Calculated properties

| Crystal | Symmetry | Case | Method | Remark | Result | experiment |
|---|---|---|---|---|---|---|
| TaNb5Co7 | R3m | Sn substituting for Nb (site 5 of 5), 20% Sn | TASK | doubtful: the cells may be in different spin or electronic states, so their differences needn't come from the stated change | DOS within ~0.4 eV of EF 0.974 states/eV per atom; net spin magnetization integrated over the cell 11.99 μ_B | - |
| Mg4Pt5Al | P4/mmm, No. 123 | neutral Pt-on-Mg antisite defect (site 1 of 2), 40-atom cell, μi = μi(pure element) | DFT-PBEsol | - | ΔEf 1.46 eV | - |
| Pt5Cu4 | P1, No. 1 | Au on the Cu site (site 1 of 4), 1 of 16 replaced | BEEF-vdW | doubtful: it includes the strain energy of another functional's geometry | substitution energy 0.38 eV | - |
| Cu4Cd2Si2Te7Se | P1, No. 1 | - | PET-MAD-S 1.6 (machine-learned potential) | - | isotropic aggregate VS 1.743 km/s; Debye temperature derived from elastic moduli 192.8 K | - |
| Zr2TiSnTe8 | P2/m, No. 10 | free-standing 2D crystal, 2-layer | HISS | - | computed electronic band gap 0.00 eV | - |
| zinc selenide (ZnSe) | Fm-3m, No. 225 | - | EV93 | - | DOS within ~0.4 eV of EF 0.339 states/eV per atom | - |
| BaAgAsTe3 | P21/m | (110) surface, 11.6 Å film | rev-vdW-DF2 | - | ionization potential (IP) 4.24 eV | - |
| Bi2Sb4SeTe8 | C2/m, No. 12 | free-standing 2D crystal, 2-layer | HSE06+D3(BJ) | - | computed minimum direct band gap 0.785 eV; reciprocal of the direction-averaged inverse hole effective mass 0.634 mₑ | - |
| Sb4ScBi3Se6Te6 | Pm, No. 6 | - | PET-OMAD-S+D3(BJ) (machine-learned potential) | - | Voigt–Reuss–Hill shear modulus 22.91 GPa; Young's modulus (Voigt–Reuss–Hill average) 58.97 GPa; highest phonon frequency at q = 0 for the cell used in the calculation 231.8 cm^-1; mixing enthalpy with respect to R3m Sb2Sc2Se3Te3 and R3m Sb2Bi2Se3Te3 15.75 meV per atom; VRH Poisson's ratio 0.287 | - |
| uranium antimonide (USb) | Pm-3m, No. 221 | (110) face, thickness t = 10.4 Å | DFT-PBEsol | - | computed electronic band gap 0.00 eV | bulk USb (NaCl type, Fm-3m): band gap 0 eV (metallic, no gap) |
| Sc5Ir4In | P4/mmm, No. 123 | - | PET-OMAD-S (machine-learned potential) | - | atomic volume 17.4 A^3/atom | - |
| CsRbBr2F2 | I4mm | (110) surface, 11.8 Å film | DFT-PBEsol | - | surface energy γ 0.08 J m-2 | - |
| (101) Rb2TeCl2Br4 surface | I4/m, No. 87 | thickness t = 18.3 Å | hybrid DFT (HSE06) | - | computed minimum direct band gap 3.062 eV | - |
| Sr2TeBr2 | R-3m, No. 166 | - | HSE06+D3 | - | atomic volume 37.7 A^3/atom | - |
| cubic tungsten trioxide | - | Cu on the W site, 12.5% Cu-doped | PBEsol+DMFT | doubtful: the result may have an error that comes from the set-up or the analysis | largest paramagnetic-state d-shell local moment at long times 0.022 μ_B; largest instantaneous d-shell magnetic moment 0.719 μ_B | - |
| Hf3GeO8 | P2/m, No. 10 | neutral interstitial H, 24-atom cell, μi = μi(pure element) | SevenNet-0 (machine-learned potential) | - | ΔEf 0.72 eV | - |